First-principles data

SnScGeSbSe5 (P3m1), -1% (0001) biaxial strain
functional: optB88-vdW
remark: doubtful: it includes the strain energy of another functional's geometry
energy relative to the unstrained cell: 1.360 meV/atom

akimotoite (MgSiO3) (R-3), +3% biaxial strain in the (0001) plane
functional: BLYP
energy relative to the unstrained cell: 25.28 meV/atom
mean in-plane stress, positive in tension: 13.96 GPa